Simulation summary

At the r2SCAN meta-GGA level, interstitial Zr (Zrᵢ) diffusion in zinc-blende boron monoarsenide (path: the lowest for long-range travel, charge 0) (remark: a doubtful electronic state; not checked against measurements) shows a migration barrier at a hydrostatic volume change of -1.5% of 2.323 eV, a migration barrier at a hydrostatic volume change of +1.5% of 2.108 eV, a migration barrier at -2% biaxial strain in the (001) plane in the most favourable orientation of 2.200 eV and a migration barrier at +2% biaxial strain in the (001) plane in the most favourable orientation of 1.817 eV.